Calculated properties

K3Nb(O2)4 (space group I-42m); DD-r²SCANH with spin-orbit coupling; calculated band-gap energy 7.01 eV
monoclinic Rb₂MgSiSe₄ (space group #5); G0W0 with spin-orbit coupling; calculated band-gap energy 4.42 eV
hexagonal NaLiO (space group #194); HSE06 hybrid DFT; calculated band-gap energy 4.69 eV
monoclinic YSeCl (space group #11); r²SCAN+D4; calculated band-gap energy 2.89 eV